crystal, case, theory, surface energy [J/m2]
γ-TaNO(001) slab, 6.4 Å thick film, SevenNet-l3i5 (machine-learned potential), 1.10